Calculated properties

[DFT (r2SCAN)] amorphous InGaZnO_x (In/Ga/Zn molar ratio 10/1/1), O atom (bonded to 4 In; 3.13 Å from the defect) at an O vacancy holding one H (charge -1; as H on metal; the missing O was bonded to 4 In; nearest metals In at 2.2 Å, In at 2.2 Å, In at 2.2 Å, In at 2.3 Å and In at 3.6 Å) (remark: such values missed their lab check; a learned potential made the glass; it may ionize in a larger cell; metals trap two of the electrons, and in HSE06 such forms are almost never as stable as charge +1; the sign means little, as η is near 1): C_Q(¹⁷O) = 1.56 MHz, quadrupolar asymmetry parameter ηQ = 0.96
[DFT-PBEsol] 6-atom Co nucleus on low-cristobalite SiO2(101) covered with 4.9 Si-CH3 moieties per nm², lowest form found, unreacted with the surface (remark: the same calculation in r2SCAN+rVV10 missed its lab check; rests on an intact structure that is metastable against reacting with the surface): per-atom dissociation energy of the supported cluster into isolated adatoms = 2.92 eV, E/atom above the bulk metal = 2.44 eV, Eb = (E_slab + n E_atom − E_cluster/slab)/n = 3.38 eV, fragmentation energy into adsorbed clusters of 4 and 2 atoms = 4.90 eV, fragmentation energy into adsorbed clusters of 3 and 3 atoms = 5.25 eV
[LAK on r²SCAN geometries] amorphous InGaZnO_x (In/Ga/Zn molar ratio 3/1/2), Zn atom (bonded to 4 O; 3.76 Å from the defect) at interstitial H (charge +1; as a hydroxyl; nearest metals Zn at 2.5 Å, In at 2.5 Å, Zn at 2.7 Å, In at 2.8 Å and Ga at 3.5 Å) (remark: such values missed their lab check; a learned potential made the glass; includes a lasting rearrangement of the glass): C_Q(⁶⁷Zn) = -15.4 MHz
[DFT-PBEsol] RhAl (Pm-3m), randomly placed Cl atoms on Rh sites, 2.8 per 100 lattice sites, or 6% of the Rh sites (remark: many defects may have changed form on relaxing): r.m.s. atomic displacement √⟨u²⟩ relative to the lattice sites = 0.11 angstrom, largest principal strain against the perfect crystal at equal volume (in any cell, uncertain by up to 2 points) = 0.6 %
[DFT (r2SCAN)] sphalerite (ZnS), hydrogen diffusing interstitially, path: the lowest for long-range travel, charge +1 (remark: not checked against measurements): activation energy for migration under hydrostatic strain, volume change -1.5% = 0.581 eV, activation energy for migration under hydrostatic strain, volume change +1.5% = 0.663 eV, lowest migration barrier over all orientations under +2% biaxial strain in the (001) plane = 0.636 eV, migration energy at -1% strain under uniaxial stress along [110], most favorable orientation = 0.570 eV, migration energy at +1% strain under uniaxial stress along [110], most favorable orientation = 0.636 eV
[r²SCAN on r²SCAN+rVV10 geometries] bare NiSi(010), in the setting Pnma, whose b is the shortest axis, Cl atom (bonded to Ti, and to Si of the surface; one of 2 alike) of intact adsorbed TiCl4, coverage 0.89 per nm² (remark: the thin slab distorts; the surface is metastable, as it has a lower form; may be in another magnetic state; at best metastable, as a reacted form is lower): net Bader charge of the chlorine atom in the ground state = -0.74 e, Bader charge on core-ionised Cl, counting the hole's positive charge = -0.10 e, number of electrons gained by the adsorbate on core-hole formation from Bader analysis, which overestimates the charge transfer = 0.59, difference between the highest and lowest initial-state Cl 2p3/2 shifts of like atoms = 0.10 eV
[RPBE ΔSCF on r²SCAN+rVV10 geometries] pristine Ir(111), surface Ir atom (bonded to 9 Ir, and to Al of the adsorbate; level with the adsorbate-free surface's top heavy atom; one of 2 alike) beside reacted AlHMe2 (split into CH3Al (on Ir), H (on Ir) and CH3 (on Ir)), coverage 0.98 per nm² (remark: its lab check passed, but had no case like this; other products may be lower): Ir 4f7/2 core-level binding energy (CLBE, Fermi-level reference, aligned to one measured peak) = 60.28 eV, Ir 4f7/2 chemical shift referenced to the substrate's own Ir 4f7/2 line = -0.53 eV
[ωB97M-V//ωB97X-D3(BJ)] gas-phase dissociative electron attachment e⁻ + MnMe(CO)4 → Mn(CO)4⁻ + CH3 (remark: not checked against measurements; far from the other functionals): Eth (thermochemical, 0 K) = 0.38 eV